When magnesium at the tungsten position (MgW) in hexagonal WSi2 (1 out of 9) is calculated with PBEsol, the substitutional energy is 2.4 eV.

We ran WC on nitrogen at the silicon position (NSi) in cubic BaSi2 (1 out of 32) (remark: doubtful: it includes the strain energy of another functional's geometry) and found that its substitutional energy is 0.9 eV.

When La substituting for Ba in BaYB12 in Fm-3m (1 in 4) is calculated with PET-OMAD-S (machine-learned potential), the substitutional energy is 0.3 eV.

When indium at the manganese position (InMn) in tetragonal K2MnCl4Br2 in I4/mmm, No. 139 (1 out of 4) is calculated with r²SCAN, the substitutional energy is 1.0 eV.

When rhenium at the indium position (ReIn) in chalcopyrite AgInS2 in I-42d, No. 122 (1 out of 8) is calculated with PBEsol, the substitutional energy is 2.9 eV.

When tin at the aluminum position (SnAl) (next to 3 Ag, 6 Al and 3 Cu) in rhombohedral Ag2CuAl4 in R3m, No. 160 (1 out of 16) is calculated with PBEsol, the substitutional energy is 0.5 eV.

We ran LDA on indium at the thallium position (InTl) in trigonal ScTlGeBr6 in P312, No. 149 (1 out of 6) (remark: doubtful: it includes the strain energy of another functional's geometry) and found that its substitutional energy is 0.3 eV.

When phosphorus at the arsenic position (PAs) in trigonal Sc3AsS2 in P-3m1, No. 164 (1 out of 4) is calculated with PBEsol, the substitutional energy is -0.4 eV.

We ran optB88-vdW on Pd substituting for Zn in Ti2ZnN in P63/mmc (1 in 8) (remark: doubtful: it includes the strain energy of another functional's geometry) and found that its substitutional energy is -0.3 eV.

We ran PBEsol on Ge substituting for Mo (site 2 of 2) in Zn3Mo2O9 in P21/m (1 in 4) and found that its substitutional energy is 5.6 eV.

When nitrogen at the carbon position (NC) (site 1 of 2) in monoclinic ZrTi5C6 in C2/m, No. 12 (1 out of 18) is calculated with r2SCAN+D3(BJ), the substitutional energy is -2.3 eV.

When copper at the titanium position (CuTi) (15-fold site) in hexagonal Ti5Ge3 in P63/mcm, No. 193 (1 out of 20) is calculated with PBEsol, the substitutional energy is 1.8 eV.

When silicon at the phosphorus position (SiP) (site 4 of 6) in monoclinic ordered Ga0.625Al0.375P0.75As0.25 in Cm, No. 8 (1 out of 12) is calculated with LDA (remark: doubtful: it includes the strain energy of another functional's geometry), the substitutional energy is 1.7 eV.

We ran PET-OMat-S (machine-learned potential) on indium at the tin position (InSn) in tetragonal Cu2Sn in P4/nmm, No. 129 (1 out of 8) and found that its substitutional energy is 0.2 eV.

We ran PBEsol on scandium at the gallium position (ScGa) in tetragonal Ga2Te5 in I4/m, No. 87 (1 out of 8) and found that its substitutional energy is -1.4 eV.

When silicon at the gallium position (SiGa) (next to 2 As and 2 P) in monoclinic Ga3Al4PAs6 in Cm, No. 8 (1 out of 6) is calculated with PBEsol (remark: doubtful), the substitutional energy is 1.2 eV.